Calculated properties

Crystal, System, Method, Remark, Nearest-neighbour distance from the molecule's H to surface Ti [Å], Precursor Mo height above the top non-hydrogen atom of the undisturbed layer [Å], net molecular charge in the adsorbed state (Bader partitioning) [e]
clean TiN(100), "bis(cyclopentadienyl)dihydridomolybdenum adsorbed on a full inhibitor layer of bis(dimethylamino)dimethylsilane (bound by SiMe2(NMe2)2 → SiC4H12N* + C2H6N*; 1.1 per nm²), 1.78 nm² cell", r2SCAN+rVV10, its electronic state is in doubt, 3.18, 2.7, -0.02